First-principles data

PBE+D3(BJ) predicts that a sheet of PbI2 (+2% biaxial strain in its plane) has a lowest optical phonon at the zone centre (negative if imaginary) of 59.12 cm⁻¹.
DFT-LDA gives AlTlSe$_2$ (I4/mcm, No. 140) a volume of 24.2 Å³/atom.
PBE+U predicts that TiGeO$_4$ (P-42$_1$m, No. 113) has a hole mass (harmonic mean over directions) of 1.606 m_e.
Measurements on WSi2 (tetragonal, I4/mmm) find a formation enthalpy of -92.9 kJ/mol. GGA-PBE gives hexagonal tungsten disilicide (remark: doubtful: it includes the strain energy of another functional's geometry) a formation energy of -0.29 eV/atom.
GGA-PBEsol gives Pt$_2$Co$_2$SiSn$_3$ (Pm, No. 6) a volume of 17.0 Å³/atom.
GGA-PBE predicts that Co$_6$Lu$_3$Ge$_2$ (Im-3m, No. 229) has a volume of 15.1 Å³/atom.
PET-MAD-S 1.6 (machine-learned potential) predicts that In4GaAlN6 (Cm, #8) ([100] axis strained uniaxially by -1.2%) has an energy relative to the unstrained cell of 1.354 meV/atom and a uniaxial stress, positive in tension of -2.500 GPa.
PET-OMat-S (machine-learned potential) predicts that B27 titanium monosilicide (+1% [001] uniaxial strain) has a volume of 15.0 Å³/atom.